DFT results

Formula, Functional, Result
"Si hopping along Si³⁺-O-Si⁴⁺ at a Si(001)/SiO2 interface, model B (across 1: Si-O-Si 123°) at -3.0% strain", PET-MAD (a learned potential), site energy difference (final site minus initial site) -0.00977 eV; migration barrier 0.833 eV
HF attack on F₃Si–OCF₃, "OrbMol (a learned potential, on PBE0 structures)", activation energy 1.004 eV; ΔE_r -0.461 eV
a Σ11(332) grain boundary in Mo with O in hole 1, PET-MAD (a learned potential), segregation energy normalized by the number of defects -2.43 eV; grain boundary energy 0.115 J/m2; grain boundary excess volume 0.384 Å
"S replacing Si in atomic plane 1 of the interface between amorphous Ti₀.₅₀Si₀.₅₀ and Si (site 5, coordinated to 6 Ti and 2 Si, wide sample 8)", "PET-MAD (a learned potential, unrelaxed)", segregation energy relative to the bulk -1.60 eV
a (11-23) grain boundary in Ru with S in hole 2 and its roomy atom taken out, PET-MAD (a learned potential), segregation energy normalized by the number of defects -2.08 eV; grain boundary energy 0.519 J/m2; grain boundary excess volume 0.634 Å
"sample 7 of the interface between amorphous Ti₀.₅₀(Si,Ge)0.50 and the underlying Si₀.₅Ge₀.₅ with As-for-Ge substitution in the film (site 3, adjacent to 1 Ti and 3 Si)", "PET-MAD (a learned potential, unrelaxed)", segregation energy relative to the bulk -0.487 eV
a Σ5(310) grain boundary in Mo with S for its tight atom, "LDA (SIESTA, on a learned potential's structure, single-ζ)", area-specific resistance (ASR) 1.217 fΩ m²
Ru (101̄2) GB containing a vacancy at its loose site, PET-MAD (a learned potential), segregation energy normalized by the number of defects 0.12 eV; grain boundary energy 2.95 J/m2; grain boundary excess volume 0.868 Å